Computed values

cubic HfN (Fm-3m), pure shear stress on the (111) plane in the [11-2] direction; r2SCAN; d(Hf–N) of the most stretched bond at shear strain γ = 17.5% 2.365 Å; d(Hf–N) of the most stretched bond at shear strain γ = 21% 2.394 Å; d(Hf–N) of the most stretched bond at shear strain γ = 24.5% 2.426 Å